r²SCAN+D3(BJ) gives a two-dimensional (2D) nanosheet of InBr$_3$ (indium(III) bromide) [C2/m, no. 12] (N = 2 layers) an E$_{vac}$ − E$_{VBM}$ of 7.58 eV.
HSE06 gives a neutral Se vacancy (site 1 of 3) in a sheet of HfZrSSe3 (48-atom cell) (remark: doubtful) an E$_{vac}$ − E$_{VBM}$ of 4.89 eV.
PBEsol gives the (110) surface plane of Ag$_4$SbSe$_4$ [C2/m, no. 12] (thickness t = 7.4 Å) an E$_{vac}$ − E$_{VBM}$ of 5.38 eV.
LAK predicts that the (010) surface plane of ordered Ga$_{0.2}$Al$_{0.8}$P$_{0.8}$As$_{0.2}$ [Cm, no. 8] (thickness t = 7.8 Å) has an E$_{vac}$ − E$_{VBM}$ of 6.00 eV.
r2SCAN gives the (101) surface of MgGa2Te4 [I-42m] (10.7 Å film) an E$_{vac}$ − E$_{VBM}$ of 5.63 eV.
revTPSS gives the (101) surface plane of PoGa$_2$Se$_4$ [I4/m, no. 87] (thickness t = 9.7 Å) an E$_{vac}$ − E$_{VBM}$ of 5.60 eV.
HISS gives the (11$\bar{2}$0) surface plane of ordered Cd$_{0.2}$Hg$_{0.4}$Zn$_{0.4}$Se [R3m, no. 160] (thickness t = 4.2 Å) an E$_{vac}$ − E$_{VBM}$ of 6.45 eV.
HISS predicts that the (001) surface plane of Ca$_2$PN$_3$ [Cmce, no. 64] (thickness t = 11.2 Å) has an E$_{vac}$ − E$_{VBM}$ of 5.11 eV.
LDA predicts that the (010) surface plane of MgSn$_2$Sb$_2$ (magnesium tin antimonide) [Cmc2$_1$, no. 36] (thickness t = 8.6 Å) has an E$_{vac}$ − E$_{VBM}$ of 4.56 eV.
PBEsol gives a two-dimensional (2D) nanosheet of TaMoSe$_4$ (tantalum molybdenum selenide) an E$_{vac}$ − E$_{VBM}$ of 5.40 eV.
r2SCAN gives the (110) surface plane of Ga$_2$AsBi [I$\bar{4}$2d, no. 122] (thickness t = 14.9 Å) an E$_{vac}$ − E$_{VBM}$ of 4.58 eV.
HISS gives a two-dimensional (2D) nanosheet of VNICl$_3$ [P$\bar{1}$, no. 2] (N = 2 layers) an E$_{vac}$ − E$_{VBM}$ of 7.73 eV.